DFT-r2SCAN predicts that LaRhIrSnP (P4/nmm) has a DOS at the Fermi level (SOC included) of 0.35 per eV per atom.
DFT-r2SCAN gives Pd4SnTe (Cmcm) a DOS at the Fermi level (SOC included) of 0.32 per eV per atom.
DFT-r2SCAN predicts that Sr2MgIrGa2 (Ibam) has a DOS at the Fermi level (SOC included) of 0.55 per eV per atom.
DFT-r2SCAN predicts that Ta2WFe (P4/mmm) has a DOS at the Fermi level (SOC included) of 0.61 per eV per atom and a cohesive energy including spin-orbit coupling of 6.86 eV atom⁻¹.
DFT-r2SCAN predicts that Sc7Fe2Te2 (Imm2) has a DOS at the Fermi level (SOC included) of 0.41 per eV per atom.
DFT-r2SCAN gives NiPd5Te (P4/mmm) a DOS at the Fermi level (SOC included) of 0.38 per eV per atom.
DFT-r2SCAN predicts that Ca2Ag2Au3 (C2/m) has a DOS at the Fermi level (SOC included) of 0.30 per eV per atom.
DFT-r2SCAN predicts that LaAuGa2 (Cmcm) has a DOS at the Fermi level (SOC included) of 0.25 per eV per atom.
DFT-r2SCAN predicts that HfRuGa2 (P21/m) has a DOS at the Fermi level (SOC included) of 0.48 per eV per atom.
DFT-r2SCAN gives IrCuIn4 (I4/mcm) a DOS at the Fermi level (SOC included) of 0.46 per eV per atom.
DFT-r2SCAN predicts that Zr5Pb3Te (P63/mcm) has a DOS at the Fermi level (SOC included) of 0.30 per eV per atom.
DFT-r2SCAN gives Ce2UN3 (Immm) a DOS at the Fermi level (SOC included) of 0.63 per eV per atom.